amorphous (ZnO)0.658(In2O3)0.235(Ga2O3)0.107 by r²SCAN+rVV10 (remark: a learned potential made the glass) -> specific heat capacity in the harmonic approximation at 100 K 0.200 J g⁻¹ K⁻¹, specific heat capacity in the harmonic approximation at 150 K 0.286 J g⁻¹ K⁻¹, specific heat capacity in the harmonic approximation at 200 K 0.351 J g⁻¹ K⁻¹, specific heat capacity in the harmonic approximation at 250 K 0.398 J g⁻¹ K⁻¹, specific heat capacity in the harmonic approximation at 300 K 0.432 J g⁻¹ K⁻¹, specific heat capacity in the harmonic approximation at 400 K 0.473 J g⁻¹ K⁻¹
61Ta2O5-39Bi2O3 glass (mol%) by r²SCAN+rVV10 (remark: a learned potential made the glass) -> specific heat capacity in the harmonic approximation at 500 K 0.308 J g⁻¹ K⁻¹, specific heat capacity in the harmonic approximation at 600 K 0.318 J g⁻¹ K⁻¹
Cu55Zr16Co13B16 glass (at.%) by DFT (r2SCAN) (remark: a learned potential made the glass) -> specific heat capacity in the harmonic approximation at 100 K 0.232 J g⁻¹ K⁻¹, specific heat capacity in the harmonic approximation at 150 K 0.301 J g⁻¹ K⁻¹, specific heat capacity in the harmonic approximation at 200 K 0.339 J g⁻¹ K⁻¹, specific heat capacity in the harmonic approximation at 250 K 0.362 J g⁻¹ K⁻¹, specific heat capacity in the harmonic approximation at 300 K 0.377 J g⁻¹ K⁻¹, specific heat capacity in the harmonic approximation at 400 K 0.395 J g⁻¹ K⁻¹
Ni70Pd30 glass (at.%) by DFT (r2SCAN) (remark: a learned potential made the glass; some cells are partly ordered) -> specific heat capacity in the harmonic approximation at 100 K 0.208 J g⁻¹ K⁻¹, specific heat capacity in the harmonic approximation at 150 K 0.267 J g⁻¹ K⁻¹, specific heat capacity in the harmonic approximation at 200 K 0.295 J g⁻¹ K⁻¹, specific heat capacity in the harmonic approximation at 250 K 0.311 J g⁻¹ K⁻¹, specific heat capacity in the harmonic approximation at 300 K 0.320 J g⁻¹ K⁻¹, specific heat capacity in the harmonic approximation at 400 K 0.329 J g⁻¹ K⁻¹
amorphous Si67H33 (2.074 g/cc) by r²SCAN+rVV10 (remark: a learned potential made the glass) -> specific heat capacity in the harmonic approximation at 100 K 0.320 J g⁻¹ K⁻¹, specific heat capacity in the harmonic approximation at 150 K 0.496 J g⁻¹ K⁻¹, specific heat capacity in the harmonic approximation at 200 K 0.645 J g⁻¹ K⁻¹, specific heat capacity in the harmonic approximation at 250 K 0.761 J g⁻¹ K⁻¹, specific heat capacity in the harmonic approximation at 300 K 0.847 J g⁻¹ K⁻¹, specific heat capacity in the harmonic approximation at 400 K 0.961 J g⁻¹ K⁻¹
amorphous (SiO2)0.689(BaO)0.219(B2O3)0.093 by r²SCAN+rVV10 (remark: a learned potential made the glass) -> specific heat capacity in the harmonic approximation at 500 K 0.720 J g⁻¹ K⁻¹, specific heat capacity in the harmonic approximation at 600 K 0.764 J g⁻¹ K⁻¹
Fe65Ni19B16 glass (at.%) by DFT (r2SCAN) (remark: a learned potential made the glass) -> specific heat capacity in the harmonic approximation at 100 K 0.237 J g⁻¹ K⁻¹, specific heat capacity in the harmonic approximation at 150 K 0.332 J g⁻¹ K⁻¹, specific heat capacity in the harmonic approximation at 200 K 0.388 J g⁻¹ K⁻¹, specific heat capacity in the harmonic approximation at 250 K 0.422 J g⁻¹ K⁻¹, specific heat capacity in the harmonic approximation at 300 K 0.443 J g⁻¹ K⁻¹, specific heat capacity in the harmonic approximation at 400 K 0.468 J g⁻¹ K⁻¹
amorphous (TiO2)0.63(HfO2)0.37 by r²SCAN+rVV10 (remark: a learned potential made the glass) -> specific heat capacity in the harmonic approximation at 100 K 0.162 J g⁻¹ K⁻¹, specific heat capacity in the harmonic approximation at 150 K 0.255 J g⁻¹ K⁻¹, specific heat capacity in the harmonic approximation at 200 K 0.330 J g⁻¹ K⁻¹, specific heat capacity in the harmonic approximation at 250 K 0.387 J g⁻¹ K⁻¹, specific heat capacity in the harmonic approximation at 300 K 0.429 J g⁻¹ K⁻¹, specific heat capacity in the harmonic approximation at 400 K 0.483 J g⁻¹ K⁻¹
Ti59Mo27Pd14 glass (at.%) by DFT (r2SCAN) (remark: a learned potential made the glass) -> specific heat capacity in the harmonic approximation at 500 K 0.353 J g⁻¹ K⁻¹, specific heat capacity in the harmonic approximation at 600 K 0.355 J g⁻¹ K⁻¹
amorphous (ZrO2)0.695(TiO2)0.235(Bi2O3)0.07 by r²SCAN+rVV10 (remark: a learned potential made the glass) -> specific heat capacity in the harmonic approximation at 100 K 0.173 J g⁻¹ K⁻¹, specific heat capacity in the harmonic approximation at 150 K 0.269 J g⁻¹ K⁻¹, specific heat capacity in the harmonic approximation at 200 K 0.344 J g⁻¹ K⁻¹, specific heat capacity in the harmonic approximation at 250 K 0.398 J g⁻¹ K⁻¹, specific heat capacity in the harmonic approximation at 300 K 0.437 J g⁻¹ K⁻¹, specific heat capacity in the harmonic approximation at 400 K 0.487 J g⁻¹ K⁻¹
amorphous (Ta2O5)0.29(Al2O3)0.237(HfO2)0.473 by r²SCAN+rVV10 (remark: a learned potential made the glass) -> specific heat capacity in the harmonic approximation at 500 K 0.398 J g⁻¹ K⁻¹, specific heat capacity in the harmonic approximation at 600 K 0.414 J g⁻¹ K⁻¹
W58Ir37Fe5 glass (at.%) by DFT (r2SCAN) (remark: a learned potential made the glass; some cells are partly ordered) -> specific heat capacity in the harmonic approximation at 100 K 0.100 J g⁻¹ K⁻¹, specific heat capacity in the harmonic approximation at 150 K 0.118 J g⁻¹ K⁻¹, specific heat capacity in the harmonic approximation at 200 K 0.126 J g⁻¹ K⁻¹, specific heat capacity in the harmonic approximation at 250 K 0.130 J g⁻¹ K⁻¹, specific heat capacity in the harmonic approximation at 300 K 0.133 J g⁻¹ K⁻¹, specific heat capacity in the harmonic approximation at 400 K 0.135 J g⁻¹ K⁻¹
amorphous Zr0.9Al0.1O1.3N0.433 by r²SCAN+rVV10 (remark: a learned potential made the glass) -> specific heat capacity in the harmonic approximation at 500 K 0.543 J g⁻¹ K⁻¹, specific heat capacity in the harmonic approximation at 600 K 0.562 J g⁻¹ K⁻¹
Zr54Ni21Cu17Si8 glass (at.%) by DFT (r2SCAN) (remark: a learned potential made the glass) -> specific heat capacity in the harmonic approximation at 500 K 0.327 J g⁻¹ K⁻¹, specific heat capacity in the harmonic approximation at 600 K 0.329 J g⁻¹ K⁻¹
amorphous Co50Fe21Ta17Nb12 by DFT (r2SCAN) (remark: a learned potential made the glass) -> specific heat capacity in the harmonic approximation at 500 K 0.292 J g⁻¹ K⁻¹, specific heat capacity in the harmonic approximation at 600 K 0.294 J g⁻¹ K⁻¹
amorphous Ge20As20Te27Se33 (at.%) by r²SCAN+rVV10 (remark: a learned potential made the glass) -> specific heat capacity in the harmonic approximation at 100 K 0.199 J g⁻¹ K⁻¹, specific heat capacity in the harmonic approximation at 150 K 0.234 J g⁻¹ K⁻¹, specific heat capacity in the harmonic approximation at 200 K 0.250 J g⁻¹ K⁻¹, specific heat capacity in the harmonic approximation at 250 K 0.259 J g⁻¹ K⁻¹, specific heat capacity in the harmonic approximation at 300 K 0.264 J g⁻¹ K⁻¹, specific heat capacity in the harmonic approximation at 400 K 0.270 J g⁻¹ K⁻¹